Calculations on LaAuO3 [P2/c] with hybrid DFT (HSE06) yield a theoretical band gap of 3.21 eV.
With hybrid DFT (HSE06), we obtain for Cs3LiAg2Bi2 [C2/m] a theoretical band gap of 1.58 eV.